Computed values

monoclinic HfO2 [P21/c], Lu on Hf's site next to Ta on Hf's site, in its lowest form at each charge | r²SCAN (remark: its two charges lie on unlike sites or axes; not checked against measurements) | acceptor level (0/-) above Ev 4.07 eV | pressure coefficient of the (0/-1) transition level relative to the valence band maximum 17 meV/GPa | pressure coefficient of EC − ε(0/-1) -12 meV/GPa
outward diffusion of H at the stepped Rh(211) surface, 1.4 H atoms/nm², from its most stable site 2.15 to 4.3 Å deep to that up to 2.15 Å deep, no tunneling | RPBE + harmonic transition-state theory on rescaled rev-vdW-DF2 geometries and vibrations (remark: the same calculation in rev-vdW-DF2 missed its lab check) | rate constant at 200 °C expressed as log₁₀(k/s⁻¹) 7.6 | rate constant at 300 °C expressed as log₁₀(k/s⁻¹) 8.5 | rate constant at 400 °C expressed as log₁₀(k/s⁻¹) 9.1
wurtzite GaN, complex formed by B at the Ga position and a N monovacancy (BGa–VN), charge +3, Cs symmetry, local vibrational mode: the 2nd highest of 9 | HSE06 at r2SCAN's lattice | vibrational frequency in the harmonic approximation 944 cm-1
SiCl₄ on NiSi(111) with mixed Ni/Si termination and an iPr-dad precoverage of 0.6 per nm², 1.54 nm² cell, iPr-dad: 1,4-diisopropyl-1,4-diazabutadiene | RPBE//rev-vdW-DF2 (remark: the same calculation in rev-vdW-DF2 missed its lab check on clean surfaces; the clean surface's cell may differ in width) | shift in adsorption energy vs. the clean surface (positive if weaker) -0.01 eV
β-Si3N4(0001) with 6.0 NH2 and 6.0 NH per nm², N atom (in C8H20N3W; bonded to 2 H and W) of the adsorbed product of the step N-W(NtBu)2(NMe2)* + NH3 → N-W(NtBu)2(NH2)* + HNMe2 (earlier: W(NtBu)2(NMe2)2 binds at N-H and loses NMe2 as HNMe2), coverage 0.67 per nm² | PBEsol ΔSCF on r2SCAN+rVV10 geometries (remark: not checked against measurements; the product may have lower forms) | ΔBE(N 1s) vs. gas-phase NH₃ (reference N bonded to 3 H) -2.91 eV
the reaction Mo((CH3)3CNH)((CH3)3CN)N* → Mo((CH3)3CN)N* + (CH3)3CNH* on Mo/N-terminated β-Mo2N(001) | rev-vdW-DF2 (remark: this method puts whole depositions too far uphill; the program warned about an electronic state) | ΔrE for separately adsorbed species 0.56 eV
[Hf(C₆H₅O₇)(H₂O)₅]⁺(aq), square antiprismatic, singlet, ligand bound by 1 alcohol O and 2 carboxyl O, protonated at carboxyl O; ligand, in any protonation state: citrate | ωB97M-V/SMD//B3LYP-D4 with no outer waters | Wiberg index of the Hf–O_alc bond to the ligand 0.67 | smallest Hf–O_carboxyl WBI 0.49 | max WBI(Hf–O_carboxyl) 0.54 | smallest Hf–O(water) Wiberg bond index (WBI) 0.32 | largest Hf–O(water) Wiberg bond index 0.38
cubic Y2O3 [Ia-3], vacancy of Y, on the Y site with 6 O neighbours at a mean 2.28 Å, net spin 0 μB at charge -1 and 1 μB at charge -2, in a metastable form at charge -1 | DD-r2SCAN (remark: one charge is never the lowest (negative U); a lower electronic state was found; one charge would lose its carrier to a band; the host also self-traps holes; such barriers missed their lab check, and real ones can be far lower) | hole capture barrier Eb (classical, CCD, initial charge state q = -2) 0.28 eV | Marcus hole-capture barrier, q = -2 0.30 eV